Simulation summary

Crystal; Symmetry; Case; Functional; Result
hafnium germanate; R-3m; -; LAK; effective mass of electrons 0.40 m_e
MgSn5O6; P4mm; under biaxial strain of +3% in the (001) plane, other dimensions fixed; HSE06@PBE; calculated direct gap Eg,dir 2.203 eV